Simulation summary

DFT-HSE06 gives orthorhombic SrPbBrCl3 in #31 a computed least direct gap of 4.48 eV. DFT-HSE06 predicts that triclinic CsHIF7 in #2 has a computed band gap of 6.44 eV. DFT-r2SCAN predicts that monoclinic K3BC2N2 in #8 (remark: without LO-TO splitting) has a highest zone-center phonon of 1934 cm⁻¹. r2SCAN+rVV10 predicts that tetragonal thallium indium ditelluride in #140 has a lowest optical vibration at Γ of 22 cm⁻¹ and a highest vibration at Γ, with the longitudinal shift of 189 cm⁻¹.